Calculated properties

monoclinic EuNiF5 (space group C2/c) was studied in r2SCAN+U, where its density of states effective mass for electrons equals 20 m0, its 300 K effective density of conduction-band states NC equals 2.2e+21 per cm³, its CB1–CB2 separation within the CBM spin channel equals 0.00 eV, its hole mass equals 15 m0, its effective hole mass for density of states calculations equals 14 m0 and its effective DOS Nv (T = 300 K) equals 1.2e+21 per cm³.
orthorhombic BiAlO3 (space group Pnma) was studied in r2SCAN with spin–orbit coupling, where its valence-band spin splitting equals 0.00 meV, its valence-band spin-splitting constant equals 0.00 eV Å, its spin-splitting energy ΔE (CB) equals 0.00 meV and its spin-splitting strength α in the conduction band equals 0.00 eV Å.
C7H2AgI3O2 (space group P21/c) was studied in r2SCAN+rVV10, where its elastic constant C46 equals 3.8 GPa.
Within DFT-r2SCAN, triclinic AlPSeS3 (space group P1) is found to have an elastic constant C11 of 50.2 GPa, an elastic constant C12 of 2.2 GPa, an elastic constant C13 of 24.9 GPa, an elastic constant C22 of 44.0 GPa, an elastic constant C23 of 24.0 GPa and an elastic constant C33 of 44.1 GPa.
cubic K2UZrO6 (space group Fm-3m) was studied in DFT-HSE06, where its calculated band gap equals 3.87 eV.
Cu2IrO6 (space group Pnnm) was studied in DFT-HSE06, where its calculated band gap equals 0.00 eV.
Within r2SCAN+U, rhombohedral MgCrTi(PO4)3 (space group R3c) is found to have an E_VBM − E_VBM(opposite spin) of 0.72 eV and a width of the fully spin-polarized energy window above the CBM of 0.02 eV.
monoclinic Li4CoFe3(PO4)4 (space group Pm) was studied in r2SCAN+U shifted to the HSE06 gap, where its refractive index in the long-wavelength limit equals 1.70, its optical dielectric constant equals 2.90, its real refractive index (589 nm) equals 1.72, its static electronic birefringence equals 0.013, its birefringence Δn at 589 nm equals 0.011 and its Abbe coefficient equals 58.
cubic LiSrLaTeO6 (space group F-43m) was studied in DFT-HSE06, where its calculated band gap equals 5.54 eV.
Within r2SCAN+rVV10, tetragonal Sr4GeTe5 (space group I4) is found to have a mean atoms-in-molecules (AIM) basin volume for Sr of 20.5 Å^3, a mean atoms-in-molecules (AIM) basin volume for Ge of 23.3 Å^3 and a mean atoms-in-molecules (AIM) basin volume for Te of 50.0 Å^3.
Within r2SCAN shifted to the HSE06 gap, RbTlPbF4 (space group I4mm) is found to have a refractive index in the long-wavelength limit of 1.81, an optical dielectric constant of 3.26, a real refractive index (589 nm) of 1.86, a static electronic birefringence of 0.003, a birefringence Δn at 589 nm of 0.002 and an Abbe coefficient of 21.
Within DFT-r2SCAN, V4Ga2N (space group I41/amd) is found to have a real permittivity ε′ at 633 nm of 0.59 and an ε″(633 nm) of 25.